Task: estimate the ωB97M-V/SMD//B3LYP-D4 result for the aqueous oxidation of the Si-Ge bond of Si(OH)-Ge at a corner of a ten-atom cage cut from silicon and capped with H, as on a (111) face, with Si elsewhere (a cluster model of SiGe) by H2O2 (3 additional explicit water molecules, 1 M etchant, stepwise oxidation) (remark: this method missed its lab check).
Answer: electronic energy of the product complex relative to the separated reactants -475.6 kJ/mol

Task: estimate the ωB97M-V/SMD//B3LYP-D4 result for H2O2-mediated Sn–O bond scission in the SnO2 model cluster Sn(OH)2F-OSn(OH)3 in water without cleavage of the etchant's O–O bond (1 M etchant, 3 more waters treated explicitly, bond from the metal to the incoming group forms first) (remark: this method missed its lab check; includes the metal's uptake of water; the metal may hold too few waters; forms with a further bridge, which can be much lower, were left out).
Answer: electronic energy of the product complex relative to the separated reactants -149.5 kJ/mol

Q: What does ωB97M-V/SMD//B3LYP-D4 give for the breaking of the Si-O bond of Si(OH)3-OH with NH3 as the aqueous etchant (microsolvated by 3 extra waters, 1 mol/L etchant, associative route) (remark: this method missed its lab check)?
A: The electronic energy of the product complex relative to the separated reactants is 12.1 kJ/mol.

Q: What does ωB97M-V/SMD//B3LYP-D4 give for the aqueous cleavage of the B-O bond of B(OH)2-OSi(OH)3 (a cluster model of borosilicate glass) by HF (4 further explicit waters, etchant at 1 mol/L, associative path) (remark: this method missed its lab check)?
A: The electronic energy of the product complex relative to the separated reactants is -55.8 kJ/mol.